PBEsol ΔSCF on r2SCAN+rVV10 geometries run on clean β-Si3N4(0001) surface, C atom (bonded to 2 F and 2 C; C-F 1.33 Å, C-C 1.57 to 1.58 Å; one of 3 alike) of intact adsorbed octafluorocyclobutane, surface concentration Γ = 0.67 nm⁻² (remark: not checked against measurements; the surface is metastable, as it has a lower form; at best metastable, as a reacted form is lower; less sure, as electrons probably drifted into a level that the hole pulls down) finished: core-level C 1s binding-energy shift (relative to C bonded to 2 F and 2 C in gaseous C4F8) = -0.27 eV
ωB97M-V/SMD//B3LYP-D4 with no outer waters run on aqueous conversion of [Hf(C7H5O2)(OH)3(H2O)2] (distorted pentagonal bipyramidal, singlet, ligand bound by 2 carboxyl O) to [Hf(C7H5O2)(OH)3(H2O)] (octahedral, singlet, ligand bound by 2 carboxyl O), balanced by liquid water; ligand, in any protonation state: benzoate (remark: not checked against measurements) finished: standard free energy change ΔG° at 25 °C = -5.6 kJ mol⁻¹
BEEF-vdW on rev-vdW-DF2 geometries run on bare hexagonal La2O3(0001), ordered monolayer of the sulfonic acid C8H18O3S (R-SO3H → RSO3* + H*, R = octyl, H* on a surface anion), molecules packed at 3.74 per nm², 2 to a cell (remark: this kind of calculation missed its lab check; such changes were mostly too negative; includes a rearrangement of the surface) finished: Φ_coated − Φ_uncoated (step in E_vac at zero band bending) = -0.20 eV
B3LYP-D4/C-PCM run on first transition state in the aqueous cleavage of the Si-C bond of Si(OH)2F-CH2SiH3 (a cluster model of SiC or SiCO) by HF with H3O⁺, 3 further explicit waters, etchant at 1 mol/L, its parts already together, associative path; at this point: Si-F forms and H transfer finished: silicon–carbon separation along the bond to the leaving group = 1.844 Å, unsigned wavenumber of the imaginary mode = 233 cm⁻¹, internuclear distance of the nascent Si–F bond = 2.216 Å, angle between the forming bond and the leaving-group bond = 83 °
hybrid DFT (HSE06) run on GaP, hydrogen–zinc defect pair (H_i–Zn_Ga), charge -1, spin 1/2, about Cs symmetry, nucleus: Zn with 4 P at 2.33 to 2.42 Å and 1 H at 2.44 Å, part of the defect, 3.89 Å from the atom with the most spin (remark: this charge is never the stable one) finished: ⁶⁷Zn electric quadrupole coupling e²qQ/h = 12.5 MHz, electric field gradient asymmetry parameter = 0.41, Voronoi spin population of the atom = 0.034 electrons, s-projected spin magnetization within the atom's PAW sphere = 0.008 electrons, p-projected spin magnetization within the atom's PAW sphere = 0.011 electrons, d-orbital spin population in the atom's PAW sphere = 0.002 electrons
hybrid DFT (HSE06) run on 4H-SiC, beryllium–arsenic defect pair (BeSi–AsSi), minimum-energy configuration at every charge state (remark: not checked against measurements) finished: lowest principal value of the defect elastic dipole, q = -1, Fermi energy at the valence-band maximum (expansion positive) = -0.2 eV, intermediate principal value of the elastic dipole tensor (positive = expansive) for charge state -1, Fermi level at the VBM = -0.1 eV, highest principal component of the elastic dipole tensor, P_max (charge state -1, Fermi level at the valence band maximum, positive for expansion of the host) = 3.8 eV
DFT (r2SCAN) run on Na at the coincidence interface of Cu(111) with Ru(0001), one solute atom per 0.72 nm², matched at 13:12 surface cells, rotated by 16.1°, Ru strained by -2.7% and -2.7% (remark: this method missed its lab check; an idealized interface, with no sites tried inside the Ru; the conductor would break within itself first) finished: change in Griffith work of interfacial separation per solute atom (Rice-Wang, negative if embrittling), solute on the ruthenium fracture surface = -2.58 eV, work of separation with solute minus that without, per area (solute on the Ru side of the fracture) = -0.57 J m⁻²
DFT (PBEsol) run on SiO2(101) (α-cristobalite, 4.9 single silanols/nm²), band of the antisymmetric Ru-C stretch of CH bonded to two C and Ru (mixed with the skeletal bend at CH bonded to two C and Ru; one mode per cell) at the reacting site before the step O-Ru(C5H5)* + H2O → O-Ru(OH)* + CpH (earlier: RuCp2 binds at O-H and loses Cp as CpH), in-plane cell area of 1.6 nm² (remark: not checked against measurements; rough, from few k-points) finished: IR intensity per cell summed over both in-plane directions = 4.4 km/mol
ωB97M-V/C-PCM//B3LYP-D4 run on aqueous oxidation of the Si-H bond of Si(GeH3)3-H (a SiGe cluster model) by H2O2 with HF, one-step oxidation mechanism, with 3 additional explicit waters, etchant as a preformed complex at 1 M (remark: this method missed its lab check; the change with temperature is unreliable) finished: per-bond log10 TST rate (rate in s⁻¹) for 1 M preassociated etchant at T = 80 °C = -10.6
r2SCAN+rVV10 run on atomic N adsorbed on bare tetragonal W2N(001), of the β-Mo2N type, coverage 0.68 per nm² (remark: the surface is metastable, as it has a lower form) finished: substrate deformation energy E_def,sub = 0.63 eV, adsorbate-surface interaction energy relative to the deformed fragments = -6.49 eV, adsorption energy contribution from nonlocal vdW correlation = -0.12 eV, ZPE change on adsorption = 0.08 eV, harmonic wavenumber of the highest-frequency adsorbate mode = 555 cm⁻¹
transition-state theory on r2SCAN+rVV10 run on H/Ge(111), reaction GeH3SiH3(g) + H* → GeH3* + SiH4(g) (exchange with a surface group; the molecule's Ge atom gives one of its own H atoms to the leaving group, and takes the surface's) at a surface Ge atom, A = 1.25 nm² per surface cell (remark: not checked against measurements) finished: log rate (base 10, s⁻¹ per free site) with the gas at 1 Torr as the initial state, at 300 °C = -8.3, log rate (base 10, s⁻¹ per free site) with the gas at 1 Torr as the initial state, at 400 °C = -6.6, log rate (base 10, s⁻¹ per free site) with the gas at 1 Torr as the initial state, at 500 °C = -5.3, log10[k(300 °C)/s⁻¹], starting from the adsorbed state = 0.7, log10[k(400 °C)/s⁻¹], starting from the adsorbed state = 2.5
r2SCAN on r2SCAN+rVV10 geometries run on amorphous LaAlO3 network, one Ar atom, at the minimum-energy site of one simulation cell, centre 2.12 Å from the closest atom of the guest-free glass, closest contact Ar···O = 2.85 Å (remark: not checked against measurements; a learned potential made the glass; bonds of the glass change; counted from a lower form of the glass; a structure isn't fully relaxed) finished: solution energy (relative to the free gas, negative if bound) = 0.81 eV
DFT (r2SCAN) run on S-doped AlAs (F-43m, 6.8×10²⁰ cm⁻³, 3.12% of As sites substituted), neutral dopants in a periodic supercell, undoped r2SCAN lattice parameters, without SOC (remark: not checked against measurements) finished: Fermi energy above the conduction band edge for jellium doping of the pure host to the same electron density = 0.330 eV
r2SCAN+rVV10//rev-vdW-DF2 run on Rh(C2H4)(ads) on Rh(100) (remark: the same calculation in rev-vdW-DF2 missed its lab check) finished: formation energy (reference species: Rh(s), CH4(g), H2(g)) = 1.73 eV
PBE0-D3(BJ) on r2SCAN+rVV10 geometries run on amorphous GeO2, reaction Ge-O + CH3OH → Ge-OCH3 + H-O of one molecule with one Ge-O bond, at one 1.77 Å bond picked for a low product, with the attacked Ge bonded to 4 O, and the leaving O to 2 Ge at an angle of 111° to the bond (remark: a learned potential made the glass) finished: calculated E_g(Γ) before the molecule arrives = 6.01 eV, calculated Γ-point band gap of the supercell in the pre-reaction complex = 5.72 eV
DFT (PBEsol) run on Ni_6 cluster on the clean wurtzite ZnO(10-10) surface, most stable cluster geometry obtained, surface reaction not included (remark: the same calculation in r2SCAN+rVV10 missed its lab check) finished: formation energy per atom relative to the bulk metal = 1.55 eV, mean adsorption energy per atom relative to free atoms (positive = exothermic) = 3.91 eV, fragmentation energy into adsorbed clusters of 4 and 2 atoms = 1.91 eV